Simulation summary

MnFe₃Si₈ (space group P4/mmm) | r2SCAN | d(log moment)/d(log volume): 3.21 | B: 191 GPa
Ca₃Fe₂Sn₇ (space group Cmmm) | r2SCAN | d(log moment)/d(log volume): 1.03 | B: 51.0 GPa
W2MnB2 (space group P4/mbm) | r2SCAN | d(log moment)/d(log volume): 1.72 | B: 311 GPa
NbCoZn₂ (space group F-43m) | r2SCAN | d(log moment)/d(log volume): 4.66 | B: 151 GPa